formula, space group, case, theory, remark, result
SiO₂/Al₀.₂₅Ga₀.₇₅N (polar faces), -, Ga atom (bonded to 3 N at 1.92 to 2.01 Å and 1 O at 2.06 Å; 1.6 Å from the defect's centre; 0.7 Å into the Al0.25Ga0.75N from the interface at the metal face (0001) of Al0.25Ga0.75N) at a Ga dangling bond (backed by three N) with added F (charge 0; at the interface at the metal face (0001) of Al0.25Ga0.75N) in a stack, PBEsol ΔSCF on HSE06 geometries, atoms' shifts narrowly missed their lab check; one small model of the interface; the passivant doesn't stay bonded at the defect; the defect has rebonded away from its first site, "ΔBE(Ga 2p) vs. the interior average of defect-free Al₀.₂₅Ga₀.₇₅N 0.61 eV; Ga 2p binding energy shift due to initial-state effects, relative to the line averaged over the Al₀.₂₅Ga₀.₇₅N interior before the defect is introduced 0.37 eV; ΔE_B(Ga 2p), final-state component, referred to the average line inside the Al₀.₂₅Ga₀.₇₅N in the defect-free structure 0.24 eV"
"substrate-free Hf₀.₅Zr₀.₅O₂ film 6 cation layers thick, cut parallel to the (001) plane of the monoclinic P21/c crystal", -, "Hf and Zr in alternate planes, 2×1 cell, bare, doped with 2 Nd for Hf and 1 O vacancy per 53 Å² cell, dopants in the second cation layer at the face with the lower vacuum level before doping", LDA on r²SCAN+rVV10 geometries, not checked against measurements; the doped film is only metastable; includes a move of the O vacancy to the surface, Nd doping energy relative to hexagonal Nd₂O₃ as reactant and monoclinic HfO₂ as product 0.349 eV per Nd; dopant-induced change in the vacuum energy difference across the slab (surface with higher E_vac before doping minus the opposite surface) 1.26 eV
"HfO₂(-111) (monoclinic, hydroxylated, terminal OH 2.3/nm², bridging OH 2.3/nm²)", -, "band of the skeletal bend at C bonded to C and three F (mixed with the skeletal bend at C bonded to C and two O; the 3rd highest in wavenumber of 4 such; 3 modes per cell) at the reacting site after the step OH* + CF3COOH → O2CCF3* + H2O, in-plane cell area of 1.3 nm²", r²SCAN+rVV10, the product may have lower forms, weight of the assigned motion in the band 44 %
clean InAs(110), -, "neutral P atom on As's site, 1.57 nm² cell", RPBE//r²SCAN+rVV10, r2SCAN+rVV10 missed its lab check, "surface segregation energy from the 6th atomic layer, negative if favorable 0.21 eV; energy change on moving the atom from the sixth layer to the second layer 0.00 eV; segregation energy from the sixth atomic layer to the third atomic layer, negative if favourable 0.03 eV; segregation energy from the sixth to the fourth atomic layer, negative if favourable 0.00 eV"
Cu2O, Pn-3m, Pb on Cu's site, r2SCAN, -, lead Bader net charge at a total defect charge of +1 0.87 e; lead Bader net charge at a total defect charge of -1 0.34 e
"Cl-substituted α-MoO₃(010) (initially bare, 1.5 O replaced per nm², 2 Cl per replaced O)", -, surface area of 1.29 nm² per cell, r²SCAN+rVV10, "a rebuilt layer, which a real surface needn't reach; the slab may be too thin", "vacuum level offset between the modified and unmodified surfaces (modified minus unmodified), referenced to the bulk-like region of the slab -0.43 eV"
the gas-phase insertion SiHCl3 + SiHCl → SiH2ClSiCl3, -, -, ωB97X-D3(BJ), -, Hirshfeld charge of the reaction-site Si atom in the product 0.25 e
aqueous [Mn(C6H4O2)2(H2O)]²⁻, -, "trigonal bipyramidal, sextet, ligand bound by 4 phenolic O; ligand, in any protonation state: catecholate", ωB97M-V/SMD//B3LYP-D4 with 12 explicit outer waters, -, combined IAO charge of all outer-sphere H2O molecules -0.66 e
"initially bare TiN(100), then modified (N replaced by O: 2.8 per nm²)", -, "recoil ejection of TiO2 from the surface, kick along the outward normal to the group TiO2 as a whole with ligands that it shared with its neighbours, which has 3 Ti-N and 8 O-Ti bonds to the surface and whose Ti lies 0.22 Å below the highest atom, 0.71 nm² cell at 0 K, one trajectory after a recoil of 16.18 eV", r²SCAN molecular dynamics, -, normal kinetic energy of TiO₂ at 8.63 fs 14.49 eV; normal kinetic energy of TiO₂ at 17.86 fs 11.99 eV; normal kinetic energy of TiO₂ at 27.6 fs 9.05 eV; normal kinetic energy of TiO₂ at 40.03 fs 6.13 eV; normal kinetic energy of TiO₂ at 53.67 fs 4.65 eV; normal kinetic energy of TiO₂ at 69.93 fs 3.16 eV
HfZrO4, Pc, "C on O's site next to interstitial H, on the O site with 2 Hf + 2 Zr neighbours at a mean 2.19 Å, net spin 1 μB at charge -2 and 0 μB at charge -3, in a metastable form at charge -2", HISS, "one charge is never the lowest (negative U); the host also self-traps holes; such barriers missed their lab check, and real ones can be far lower", "ΔE_b for h⁺ capture (Marcus), initial charge state -3 1.63 eV"
Ta₃N₅ glass, -, "reaction Ta-N + NH3 → Ta-NH2 + H-N of one molecule with one Ta-N bond, at one 2.2 Å bond selected for low transition-state and product energies, attacked Ta coordinated by 6 N, leaving N by 3 Ta, Ta–N–Ta angles of 94° and 172° to the breaking bond", rev-vdW-DF2 on r²SCAN+rVV10 geometries, "barely checked against measurements; a learned potential made the glass; other bonds change too; probably about 0.2 eV too low, to judge by coupled cluster on molecules; the search is unsure in glasses with a metal; next to no barrier is left with zero-point energy; the attacked bond doesn't fully break", activation energy relative to the molecule's lowest-energy state next to the bond 0.03 eV
c-BN, -, "migration of the Hf_B–Vac_B pair, path: the lowest for long-range travel, charge -2", r2SCAN, not checked against measurements, "E_mig 5.13 eV; ΔV_m (> 0 if the migration barrier rises under compression) 1.2 Å3; minimum ∂E_m/∂ε_biax over orientations, (001) plane, tensile strain positive -155 meV/%; strain derivative of the migration barrier for biaxial strain in the (001) plane (tensile positive), maximum over orientations 174 meV/%; minimum strain derivative of the migration barrier over orientations, uniaxial stress along [110] (tensile strain positive) -233 meV/%; maximum strain derivative of the migration barrier over orientations, uniaxial stress along [110] (tensile strain positive) 218 meV/%"
amorphous phase of In-Ga-Zn-O with 4:1:1 cation stoichiometry, -, "O atom (bonded to 4 In; 3.97 Å from the defect) at interstitial H (charge +1; as a hydroxyl; nearest metals Ga at 2.6 Å, In at 2.6 Å, In at 2.8 Å, In at 3.0 Å and In at 3.3 Å)", LAK on r²SCAN geometries, such values missed their lab check; a learned potential made the glass; the structure isn't a minimum in HSE06; includes a lasting rearrangement of the glass, ¹⁷O quadrupole coupling constant (C_Q) 2.06 MHz
4H-SiC, -, "titanium atom occupying a silicon lattice site complexed with a beryllium atom occupying a silicon lattice site (Ti_Si–Be_Si), at the h site of Si and the k site of Si, spin moment 2 μB in charge state 0 and 1 μB in charge state -1", HISS, the spin is unsure; such values missed their lab check, "lattice relaxation energy in charge state 0, starting from the relaxed structure of charge state -1 0.46 eV; S (q = 0, from the q = -1 geometry) 7.9; ħω_eff, charge state q = 0, along the 0/-1 configuration coordinate 51 meV; lattice relaxation energy in charge state -1, starting from the relaxed structure of charge state 0 0.74 eV; S (q = -1, from the q = 0 geometry) 9.1; ħω_eff, charge state q = -1, along the 0/-1 configuration coordinate 78 meV"
Ta diffusion along the Σ7 (21-30)[0001] symmetric tilt grain boundary in hcp Ru, -, -, PBEsol, the same calculation in r2SCAN missed its lab check, "E(substitutional Ta) − E(most stable Ta state there) 0.00 eV; energy of substitutional Ta paired with an Ru-site vacancy, relative to the lowest-energy Ta state there 1.36 eV; ΔE of the Ta interstitial or interstitialcy vs. the most stable Ta configuration there 1.18 eV"
"loss of H from Si₃H₈* giving SiH₃SiHSiH₃* + H* on Si-terminated MnP-type RhSi(011), axes b < a < c, pre-dosed with 12.6 Si per nm²", -, in-plane cell area 1.58 nm², optB88-vdW//rev-vdW-DF2, the same calculation in rev-vdW-DF2 missed its lab check on clean surfaces' barriers; the search may have missed a lower arrangement of the layer; the clean surface was searched harder than the layer; it binds differently on the clean surface, ΔE_TS relative to the clean surface (gas-phase reference for both) -0.11 eV